Relaxed structures from a DFT study of these cases:
- an O vacancy with added NH near the interface of amorphous SiO2 on β-Ga2O3(-201)
- an O vacancy near the interface of amorphous SiO2 on β-Ga2O3(-201)

They can include metastable forms and reference structures, such as a clean host or a free molecule. Learned potentials proposed many of the starting structures, and made any amorphous part.

A periodic cell (Ga60HNO155Si33), relaxed in r2SCAN:
250
Lattice="10.5862 0 0 0.3246 10.5813 0 0 0 27.0751" pbc="T T T"
Ga 4.103 6.851 0.31
Ga 8 0.607 0.378
Ga 10.272 2.9 0.651
Ga 1.766 4.775 0.697
O 9.791 1.116 0.839
O 3.52 5.178 0.85
O 5.829 7.189 0.906
O 8.055 9.408 0.901
O 1.437 3.037 1.122
O 8.97 6.542 1.051
O 2.078 0.335 1.222
Ga 6.382 8.854 1.335
O 10.766 8.894 1.267
O 6.949 1.654 1.417
O 3.042 8.014 1.39
O 4.124 2.391 1.485
O 6.301 4.487 1.466
O 5.14 10.127 1.526
O 9.078 3.871 1.583
O 0.841 5.992 1.693
Ga 4.565 4.102 2.225
Ga 0.163 0.088 2.282
Ga 7.449 3.25 2.316
Ga 6.592 6.118 2.332
Ga 9.043 8.472 2.278
Ga 5.325 1.225 2.35
Ga 2.484 2.107 2.414
Ga 1.487 7.557 2.439
Ga 3.534 9.62 2.426
Ga 9.701 5.474 2.543
O 7.21 8.009 2.983
O 0.798 1.534 3.317
O 1.717 9.326 3.335
O 9.536 10.065 3.267
O 2.989 3.69 3.41
O 5.089 5.69 3.397
O 10.05 7.298 3.421
O 3.495 0.755 3.47
O 5.79 2.884 3.466
O 7.962 5.327 3.454
O 6.375 0.106 3.642
O 8.541 2.287 3.66
O 0.143 4.391 3.736
O 4.55 8.548 3.685
O 2.331 6.547 3.798
Ga 8.043 0.613 4.176
Ga 10.237 2.694 4.204
Ga 1.854 4.83 4.247
Ga 4.057 6.882 4.278
Ga 6.208 9.051 4.274
Ga 1.552 9.434 5.233
Ga 3.424 0.946 5.316
Ga 5.6 3.094 5.274
Ga 7.775 5.248 5.298
Ga 9.943 7.338 5.292
O 5.104 1.419 5.886
O 7.29 3.572 5.865
O 9.467 5.666 5.892
O 1.036 7.785 5.863
O 3.226 9.849 5.858
O 0.065 0.052 6.016
O 6.584 6.44 6.029
O 8.734 8.53 5.998
O 7.899 0.73 6.051
O 2.268 2.155 6.087
O 10.104 2.828 6.074
O 4.445 4.265 6.094
O 1.687 4.93 6.107
O 3.857 7.041 6.121
O 6.025 9.18 6.095
Ga 9.4 10.056 7.043
Ga 6.108 0.377 7.134
Ga 0.71 1.573 7.088
Ga 8.31 2.48 7.064
Ga 2.906 3.675 7.132
Ga 10.512 4.564 7.103
Ga 5.061 5.805 7.116
Ga 2.087 6.679 7.094
Ga 7.208 7.944 7.118
Ga 4.242 8.812 7.129
O 9.508 1.237 8.073
O 3.28 5.418 8.125
O 0.537 6.098 8.132
O 5.453 7.57 8.113
O 2.69 8.211 8.126
O 7.632 9.701 8.088
O 4.868 10.361 8.13
O 6.794 1.9 8.169
O 1.113 3.336 8.151
O 8.959 3.965 8.174
O 1.714 0.508 8.34
O 6.105 4.739 8.328
O 8.257 6.84 8.301
O 10.423 8.977 8.271
O 3.927 2.612 8.408
Ga 9.947 7.299 8.848
Ga 7.785 5.171 8.92
Ga 1.526 9.412 8.872
Ga 3.397 0.94 9.006
Ga 5.613 3.076 8.981
Ga 9.313 1.399 9.902
Ga 0.943 3.481 10.014
Ga 3.129 5.531 9.975
Ga 5.26 7.726 9.976
Ga 7.434 9.874 9.959
O 6.983 8.153 10.424
O 9.161 10.298 10.416
O 0.395 1.821 10.54
O 4.801 6.024 10.483
O 2.634 3.879 10.614
O 5.976 0.48 10.743
O 1.988 6.77 10.718
O 9.823 7.365 10.7
O 4.137 8.969 10.69
O 1.356 9.471 10.732
O 3.126 1.077 10.834
O 5.616 3.299 10.829
O 7.663 5.256 10.786
O 10.351 4.618 10.906
O 8.323 2.361 11.221
Ga 10.21 9.206 11.624
Ga 0.468 6.202 11.704
Ga 7.952 7.102 11.657
Ga 2.679 8.309 11.689
Ga 1.442 0.778 11.806
Ga 5.726 4.97 11.808
Ga 6.436 1.912 11.996
Ga 3.537 2.853 12.038
Ga 8.762 4.185 11.974
Ga 4.795 10.472 11.967
O 8.662 8.696 12.509
O 10.409 0.21 12.64
O 6.36 6.497 12.636
O 4.754 1.664 12.772
O 0.716 7.871 12.834
O 2.865 10.028 12.758
Ga 9.135 1.45 12.887
O 1.918 2.314 12.923
O 4.187 4.471 12.854
O 8.985 5.969 12.947
O 1.426 5.176 13.007
O 3.597 7.325 12.999
O 6.975 3.697 13.165
O 7.503 0.812 13.281
O 9.69 3.141 13.323
N 5.625 9.472 13.292
Ga 7.407 9.555 13.542
Ga 3.093 5.729 13.638
Ga 0.839 3.566 13.725
Ga 5.379 7.716 13.708
H 2.844 9.983 13.722
Si 8.425 6.562 14.449
Si 0.572 7.862 14.467
O 7.423 7.819 14.562
Si 6.991 3.85 14.826
O 0.917 9.371 14.934
O 1.696 6.848 15.065
O 9.819 7.182 15.067
O 7.832 5.211 15.168
O 0.731 4.184 15.448
O 4.806 7.161 15.37
O 7.648 2.517 15.505
O 5.501 3.949 15.503
O 9.237 0.341 15.604
O 3.134 5.121 15.667
Si 1.504 5.48 15.961
Si 0.465 10.415 16.091
O 1.127 1.119 16.278
Si 8.08 1.226 16.368
O 3.228 2.75 16.413
Si 4.177 4.056 16.405
Si 4.835 7.98 16.72
O 3.88 9.328 16.802
O 6.832 0.318 16.871
O 6.354 8.437 17.126
Si 2.102 1.978 17.284
O 0.946 5.933 17.379
O 0.494 9.511 17.418
O 8.882 1.682 17.689
O 4.469 4.528 17.935
O 4.22 7.101 17.962
Si 6.728 9.752 17.974
O 2.989 1.009 18.196
O 8.073 4.115 18.157
O 1.279 2.928 18.316
Si 3.789 10.064 18.26
O 9.115 6.404 18.677
Si 8.418 2.695 18.839
Si 4.845 5.878 18.794
O 6.448 6.099 18.794
Si 10.734 6.252 18.753
O 5.339 10.094 18.8
Si 0.977 9.177 18.929
O 7.974 9.5 18.995
Si 7.876 5.437 19.076
O 2.57 9.394 19.122
O 0.715 7.637 19.31
O 7.043 2.176 19.535
Si 0.59 3.419 19.713
O 0.502 5.031 19.733
O 9.685 2.798 19.835
O 10.536 10.083 19.814
Si 8.986 9.779 20.242
O 4.278 5.882 20.311
O 7.884 4.951 20.621
Si 6.924 1.536 21.031
O 1.373 3.032 21.049
O 8.094 0.44 21.083
O 5.478 0.853 21.267
O 9.081 8.546 21.293
O 3.295 10.268 21.708
Si 4.372 5.576 21.919
Si 7.283 4.336 22
Si 4.119 0.802 22.144
O 3.531 2.288 22.137
O 7.307 2.717 22.062
O 5.718 4.709 22.142
Si 2.321 3.321 22.321
O 3.01 4.782 22.32
O 0.862 8.784 22.527
Si 9.799 8.654 22.751
Si 2.146 9.767 22.807
O 4.496 6.858 22.908
O 8.248 4.91 23.154
O 1.177 0.578 23.287
O 9.259 10.007 23.487
O 9.292 7.344 23.562
O 4.522 0.511 23.683
O 1.469 3.084 23.706
O 3.045 9.177 24.011
Si 8.251 6.209 24.12
O 6.711 6.618 24.253
Si 0.921 1.712 24.386
Si 5.203 7.171 24.369
O 5.518 8.756 24.615
Si 4.388 9.881 24.631
O 9.928 1.597 24.737
Si 8.991 0.242 24.883
O 8.715 5.789 25.594
O 4.266 6.685 25.579
O 7.676 0.728 25.658
O 1.677 1.416 25.804
O 9.922 9.695 25.899
O 4.08 10.448 26.118
O 0.226 7.227 26.301
O 1.799 9.369 26.33
Si 2.26 0.159 26.666
O 10.713 4.635 26.712
Si 0.365 8.777 26.69
Si 9.781 6.037 26.76

A periodic cell (Ga60HNO155Si33, charge +1, net moment 1 μB), relaxed in HSE06:
250
Lattice="10.5862 0 0 0.3246 10.5813 0 0 0 27.0751" pbc="T T T"
Ga 4.103 6.845 0.3
Ga 7.993 0.61 0.366
Ga 10.257 2.913 0.656
Ga 1.75 4.782 0.693
O 9.773 1.133 0.849
O 3.501 5.185 0.85
O 5.816 7.192 0.921
O 8.044 9.419 0.912
O 1.419 3.048 1.125
O 8.967 6.551 1.058
O 2.069 0.341 1.22
Ga 6.375 8.854 1.324
O 10.76 8.903 1.277
O 6.942 1.651 1.417
O 3.039 8.014 1.389
O 4.112 2.398 1.493
O 6.286 4.492 1.479
O 5.139 10.127 1.543
O 9.067 3.874 1.6
O 0.832 5.991 1.709
Ga 4.548 4.108 2.217
Ga 0.143 0.1 2.279
Ga 5.316 1.232 2.337
Ga 7.433 3.247 2.301
Ga 6.572 6.122 2.341
Ga 9.028 8.484 2.284
Ga 2.469 2.114 2.408
Ga 1.483 7.566 2.421
Ga 3.519 9.628 2.412
Ga 9.682 5.483 2.541
O 7.19 8.027 2.987
O 0.777 1.544 3.315
O 1.702 9.33 3.334
O 9.521 10.075 3.276
O 2.968 3.7 3.403
O 5.068 5.699 3.397
O 10.021 7.305 3.426
O 3.472 0.762 3.467
O 5.778 2.886 3.466
O 7.945 5.346 3.462
O 6.354 0.128 3.663
O 8.517 2.298 3.676
O 4.521 8.566 3.693
O 10.7 4.404 3.754
O 2.306 6.563 3.803
Ga 8.026 0.623 4.175
Ga 10.216 2.702 4.195
Ga 1.831 4.842 4.222
Ga 4.034 6.895 4.258
Ga 6.181 9.069 4.257
Ga 1.545 9.428 5.221
Ga 3.414 0.943 5.302
Ga 5.598 3.08 5.267
Ga 7.772 5.225 5.295
Ga 9.931 7.329 5.284
O 5.088 1.417 5.898
O 7.276 3.562 5.889
O 9.45 5.667 5.911
O 1.017 7.787 5.865
O 3.209 9.856 5.866
O 0.064 0.035 6.039
O 8.733 8.511 6.029
O 7.892 0.718 6.067
O 2.266 2.14 6.104
O 10.089 2.814 6.076
O 4.447 4.253 6.095
O 1.678 4.924 6.095
O 6.591 6.408 6.054
O 3.854 7.038 6.107
O 6.02 9.168 6.09
Ga 9.396 10.043 7.038
Ga 6.099 0.364 7.122
Ga 0.698 1.566 7.077
Ga 8.301 2.465 7.08
Ga 2.893 3.683 7.098
Ga 10.503 4.554 7.091
Ga 5.054 5.791 7.092
Ga 2.078 6.678 7.066
Ga 7.201 7.926 7.103
Ga 4.233 8.806 7.112
O 9.499 1.228 8.1
O 1.087 3.324 8.145
O 3.271 5.431 8.104
O 0.533 6.089 8.126
O 5.447 7.554 8.096
O 2.68 8.207 8.105
O 7.602 9.688 8.102
O 4.857 10.362 8.132
O 6.772 1.881 8.194
O 8.949 3.958 8.176
O 8.225 6.839 8.345
O 10.399 8.97 8.284
O 1.693 0.509 8.362
O 3.905 2.642 8.396
O 6.081 4.73 8.36
Ga 9.936 7.284 8.826
Ga 3.377 0.968 8.945
Ga 7.772 5.151 8.908
Ga 1.515 9.395 8.854
Ga 5.589 3.067 8.97
Ga 9.369 1.335 9.931
Ga 3.103 5.568 9.937
Ga 5.268 7.656 9.937
Ga 0.907 3.452 9.994
Ga 7.412 9.846 9.951
O 9.122 10.274 10.447
O 4.795 5.973 10.482
O 6.945 8.145 10.483
O 0.428 1.791 10.596
O 2.584 3.924 10.567
O 4.142 8.889 10.642
O 2.003 6.786 10.75
O 9.804 7.315 10.691
O 1.308 9.438 10.697
O 5.963 0.41 10.848
O 3.244 1.186 10.804
O 7.625 5.19 10.796
O 5.539 3.198 10.871
O 10.335 4.592 10.914
O 8.329 2.305 11.26
Ga 7.973 7.047 11.62
Ga 10.219 9.178 11.603
Ga 0.483 6.186 11.681
Ga 5.724 4.938 11.802
Ga 2.656 8.355 11.753
Ga 4.642 10.371 11.81
Ga 1.482 0.717 11.913
Ga 3.502 2.882 11.886
Ga 6.507 1.865 11.961
Ga 8.777 4.153 11.982
O 8.67 8.645 12.488
O 10.388 0.177 12.65
O 6.364 6.469 12.651
O 2.946 10.023 12.653
O 4.179 4.411 12.826
O 0.713 7.859 12.828
O 4.764 1.635 12.862
O 1.971 2.321 12.912
O 8.96 5.942 12.942
Ga 9.145 1.419 12.952
O 1.414 5.149 12.989
O 3.63 7.268 12.996
N 5.692 9.387 13.132
O 6.969 3.647 13.177
O 7.494 0.763 13.341
O 9.704 3.112 13.335
Ga 3.073 5.679 13.602
Ga 7.522 9.506 13.577
Ga 0.859 3.54 13.728
Ga 5.358 7.618 13.731
H 4.691 1.643 13.82
Si 8.423 6.557 14.43
Si 0.57 7.865 14.464
O 7.417 7.836 14.552
Si 6.995 3.846 14.835
O 0.865 9.362 14.949
O 1.683 6.835 15.041
O 9.804 7.18 15.038
O 7.798 5.229 15.155
O 0.766 4.176 15.437
O 4.833 7.226 15.414
O 7.653 2.525 15.52
O 5.488 3.922 15.478
O 9.264 0.388 15.62
O 3.152 5.138 15.648
Si 1.513 5.483 15.955
Si 0.492 10.429 16.101
O 1.159 1.13 16.281
Si 8.109 1.253 16.407
O 3.245 2.769 16.409
Si 4.184 4.08 16.412
Si 4.865 8.017 16.78
O 3.922 9.36 16.838
O 6.858 0.333 16.88
O 6.389 8.472 17.15
Si 2.122 1.991 17.293
O 0.946 5.935 17.362
O 0.518 9.55 17.437
O 8.898 1.714 17.718
O 4.501 4.564 17.921
O 4.257 7.125 18.001
Si 6.757 9.783 18.01
O 3.034 1.042 18.196
O 8.087 4.13 18.186
O 1.304 2.937 18.319
Si 3.816 10.099 18.293
O 9.146 6.406 18.706
Si 4.879 5.891 18.821
O 6.477 6.112 18.815
Si 10.765 6.262 18.757
O 5.368 10.123 18.825
Si 8.442 2.72 18.88
Si 0.999 9.2 18.943
O 8.001 9.531 19.018
Si 7.902 5.45 19.111
O 2.588 9.438 19.137
O 0.757 7.651 19.285
O 7.076 2.186 19.571
Si 0.629 3.436 19.723
O 0.558 5.047 19.726
O 9.722 2.828 19.849
O 10.555 10.087 19.832
O 4.304 5.87 20.327
Si 9.009 9.792 20.273
O 7.901 4.955 20.646
O 1.416 3.047 21.049
O 8.115 0.448 21.113
Si 6.947 1.545 21.067
O 5.501 0.866 21.295
O 9.106 8.552 21.307
O 3.325 10.271 21.73
Si 4.394 5.576 21.939
Si 7.302 4.342 22.028
O 7.33 2.726 22.092
Si 4.142 0.807 22.172
O 3.549 2.287 22.165
O 5.74 4.715 22.161
Si 2.345 3.326 22.337
O 3.035 4.784 22.338
O 0.888 8.79 22.534
Si 9.829 8.652 22.763
Si 2.167 9.774 22.818
O 4.516 6.865 22.915
O 8.268 4.917 23.174
O 1.196 0.584 23.287
O 9.284 9.996 23.502
O 9.325 7.339 23.564
O 4.546 0.511 23.705
O 1.474 3.089 23.707
O 3.057 9.187 24.026
Si 8.269 6.224 24.125
O 6.735 6.649 24.238
Si 0.929 1.716 24.382
Si 5.222 7.176 24.374
O 5.52 8.758 24.646
Si 4.397 9.886 24.648
O 9.939 1.595 24.733
Si 9 0.247 24.884
O 7.685 0.741 25.649
O 8.71 5.813 25.606
O 4.293 6.67 25.579
O 1.679 1.422 25.803
O 9.912 9.71 25.923
O 4.076 10.454 26.131
O 0.224 7.239 26.319
O 1.79 9.379 26.336
Si 2.254 0.167 26.664
O 10.697 4.647 26.725
Si 0.359 8.789 26.699
Si 9.776 6.052 26.768

A periodic cell (Ga60HNO155Si33), relaxed in HSE06:
250
Lattice="10.5862 0 0 0.3246 10.5813 0 0 0 27.0751" pbc="T T T"
Ga 4.104 6.851 0.312
Ga 7.994 0.611 0.374
Ga 10.261 2.912 0.668
Ga 1.755 4.782 0.7
O 9.777 1.131 0.844
O 3.507 5.184 0.842
O 5.821 7.196 0.921
O 8.045 9.419 0.909
O 1.428 3.044 1.116
O 8.969 6.552 1.057
O 2.071 0.336 1.218
Ga 6.377 8.858 1.341
O 10.76 8.903 1.272
O 6.94 1.658 1.411
O 3.038 8.017 1.39
O 4.115 2.398 1.492
O 6.29 4.494 1.476
O 5.136 10.13 1.539
O 9.066 3.881 1.592
O 0.83 6 1.694
Ga 4.554 4.107 2.223
Ga 0.149 0.096 2.283
Ga 5.317 1.232 2.344
Ga 7.436 3.25 2.308
Ga 6.577 6.122 2.342
Ga 9.032 8.484 2.286
Ga 2.474 2.115 2.413
Ga 1.485 7.564 2.434
Ga 3.523 9.628 2.425
Ga 9.687 5.486 2.548
O 7.198 8.025 2.985
O 0.78 1.548 3.305
O 1.705 9.33 3.334
O 9.523 10.077 3.265
O 2.97 3.704 3.396
O 5.069 5.7 3.389
O 10.032 7.306 3.424
O 3.475 0.763 3.468
O 5.781 2.889 3.465
O 7.95 5.346 3.46
O 6.366 0.117 3.642
O 8.53 2.292 3.659
O 10.717 4.397 3.736
O 4.537 8.555 3.682
O 2.319 6.55 3.793
Ga 8.032 0.622 4.177
Ga 10.223 2.703 4.204
Ga 1.84 4.837 4.243
Ga 4.041 6.891 4.271
Ga 6.19 9.067 4.266
Ga 1.544 9.431 5.232
Ga 3.413 0.946 5.313
Ga 5.596 3.088 5.274
Ga 7.774 5.238 5.302
Ga 9.936 7.332 5.293
O 3.218 9.848 5.847
O 5.096 1.415 5.876
O 7.285 3.564 5.864
O 9.463 5.661 5.893
O 1.029 7.78 5.853
O 0.057 0.046 6.016
O 6.584 6.425 6.034
O 8.728 8.52 6.002
O 7.894 0.725 6.052
O 2.262 2.151 6.092
O 10.096 2.822 6.074
O 4.442 4.262 6.089
O 1.681 4.926 6.104
O 3.852 7.037 6.111
O 6.019 9.174 6.087
Ga 9.39 10.051 7.035
Ga 6.094 0.373 7.13
Ga 0.697 1.571 7.082
Ga 8.3 2.473 7.076
Ga 2.896 3.682 7.121
Ga 10.507 4.558 7.111
Ga 5.053 5.8 7.103
Ga 2.081 6.679 7.088
Ga 7.2 7.936 7.105
Ga 4.232 8.812 7.123
O 9.496 1.235 8.084
O 3.272 5.427 8.121
O 0.531 6.1 8.123
O 5.446 7.562 8.095
O 2.679 8.216 8.104
O 7.611 9.692 8.083
O 4.848 10.371 8.111
O 6.771 1.893 8.162
O 1.099 3.329 8.158
O 8.946 3.967 8.163
O 10.407 8.964 8.25
O 1.696 0.499 8.324
O 6.099 4.734 8.323
O 8.245 6.833 8.302
O 3.922 2.628 8.381
Ga 9.936 7.294 8.835
Ga 7.775 5.164 8.912
Ga 1.508 9.403 8.858
Ga 3.372 0.962 8.964
Ga 5.6 3.079 8.971
Ga 9.353 1.352 9.923
Ga 0.954 3.437 10.032
Ga 3.128 5.535 9.974
Ga 5.275 7.674 9.955
Ga 7.435 9.833 9.951
O 6.987 8.113 10.419
O 9.156 10.263 10.402
O 4.82 5.976 10.466
O 0.416 1.784 10.577
O 2.631 3.889 10.61
O 9.819 7.321 10.69
O 4.196 8.916 10.693
O 1.312 9.417 10.69
O 5.985 0.379 10.819
O 3.152 1.148 10.779
O 5.632 3.255 10.824
O 7.662 5.219 10.786
O 2.033 6.777 10.767
O 10.363 4.592 10.922
O 8.326 2.31 11.246
Ga 7.972 7.055 11.624
Ga 10.217 9.183 11.61
Ga 0.498 6.194 11.685
Ga 2.699 8.378 11.745
Ga 5.735 4.939 11.806
Ga 1.487 0.711 11.896
Ga 4.668 10.459 11.923
Ga 6.423 1.854 11.983
Ga 3.538 2.815 12.009
Ga 8.775 4.153 11.972
O 8.626 8.678 12.455
O 10.383 0.179 12.633
O 6.35 6.509 12.62
O 2.925 10.018 12.673
O 4.752 1.615 12.772
O 4.194 4.434 12.831
O 0.681 7.857 12.836
Ga 9.133 1.43 12.893
O 1.925 2.318 12.919
O 8.957 5.951 12.945
O 1.413 5.165 13.013
O 3.634 7.287 13.017
O 6.969 3.691 13.172
O 7.505 0.772 13.326
O 9.688 3.118 13.331
N 5.61 9.492 13.389
Ga 3.086 5.687 13.591
Ga 7.477 9.528 13.559
Ga 0.839 3.548 13.727
Ga 5.37 7.645 13.738
H 5.202 10.005 14.169
Si 8.423 6.551 14.435
O 7.426 7.827 14.54
Si 0.558 7.864 14.467
Si 6.98 3.853 14.826
O 0.848 9.366 14.95
O 1.679 6.855 15.062
O 9.802 7.17 15.057
O 7.803 5.225 15.167
O 0.745 4.184 15.442
O 4.853 7.186 15.428
O 7.637 2.531 15.522
O 5.492 3.956 15.5
O 9.244 0.379 15.636
O 3.138 5.139 15.651
Si 1.504 5.488 15.947
Si 0.474 10.429 16.098
O 1.139 1.129 16.292
Si 8.088 1.256 16.395
O 3.228 2.78 16.432
Si 4.175 4.083 16.406
Si 4.872 7.995 16.777
O 3.931 9.346 16.827
O 6.842 0.335 16.889
O 6.391 8.46 17.162
Si 2.112 1.986 17.292
O 0.944 5.926 17.369
O 0.509 9.544 17.437
O 8.874 1.713 17.717
O 4.486 4.564 17.927
O 4.253 7.131 18.017
Si 6.749 9.78 18.007
O 3.021 1.027 18.19
O 8.075 4.132 18.194
O 1.292 2.919 18.336
Si 3.812 10.086 18.278
O 9.137 6.407 18.71
Si 4.867 5.886 18.821
O 6.467 6.11 18.834
Si 10.758 6.257 18.752
O 5.359 10.116 18.826
Si 8.426 2.718 18.875
Si 0.996 9.191 18.934
O 7.993 9.532 19.023
Si 7.895 5.451 19.115
O 2.586 9.421 19.128
O 0.747 7.644 19.29
O 7.061 2.191 19.578
Si 0.61 3.431 19.724
O 0.539 5.042 19.73
O 10.556 10.08 19.834
O 9.703 2.822 19.852
O 4.296 5.862 20.333
Si 9.008 9.792 20.267
O 7.9 4.959 20.655
O 8.12 0.452 21.111
Si 6.947 1.542 21.069
O 1.388 3.052 21.062
O 5.505 0.855 21.306
O 9.097 8.554 21.308
O 3.322 10.262 21.725
Si 4.391 5.569 21.94
Si 7.3 4.339 22.03
O 3.539 2.283 22.135
O 7.327 2.722 22.098
Si 4.134 0.804 22.164
O 5.737 4.708 22.168
Si 2.337 3.322 22.333
O 3.033 4.777 22.346
O 0.881 8.786 22.535
Si 9.821 8.652 22.762
Si 2.163 9.769 22.813
O 4.514 6.857 22.917
O 8.263 4.912 23.182
O 1.194 0.582 23.278
O 9.278 9.995 23.503
O 9.318 7.337 23.563
O 4.519 0.525 23.706
O 1.483 3.08 23.713
O 3.051 9.182 24.021
Si 8.268 6.22 24.131
O 6.734 6.646 24.246
Si 0.934 1.707 24.382
Si 5.222 7.18 24.373
O 5.523 8.766 24.613
Si 4.39 9.885 24.641
O 9.943 1.59 24.73
Si 9.001 0.245 24.888
O 8.715 5.809 25.609
O 4.295 6.692 25.584
O 7.689 0.74 25.653
O 1.689 1.408 25.797
O 9.917 9.706 25.918
O 4.079 10.438 26.13
O 0.223 7.237 26.312
O 1.792 9.371 26.332
Si 2.259 0.156 26.668
O 10.703 4.645 26.723
Si 0.36 8.785 26.701
Si 9.782 6.048 26.775
